1. CoRuNi (P3m1): revPBE (remark: doubtful) DOS near E_F (about ±0.4 eV) 1.344 states/eV per atom, largest on-site spin moment 1.551 Bohr magnetons
2. orthorhombic HfGeNb2O8 (Pmm2): PBE DOS near E_F (about ±0.4 eV) 0.412 states/eV per atom
3. monoclinic RuTaS4 (P21/c), at 5 GPa: PBE DOS near E_F (about ±0.4 eV) 0.474 states/eV per atom
4. cubic NiCo3Si8 (Pm-3m): PBEsol DOS near E_F (about ±0.4 eV) 0.289 states/eV per atom
5. trigonal Hg3Mg3S5Se (P3m1), on the lattice of Mg3Pb3S5Se: PBE DOS near E_F (about ±0.4 eV) 0.152 states/eV per atom
6. monoclinic ordered PtGe0.25Si0.75 (P21/m): TPSS DOS near E_F (about ±0.4 eV) 0.263 states/eV per atom
7. Ti3Mo3Al2C4 (P-3m1): LDA DOS near E_F (about ±0.4 eV) 0.397 states/eV per atom
8. MnP-type iridium monosilicide: revTPSS DOS near E_F (about ±0.4 eV) 0.351 states/eV per atom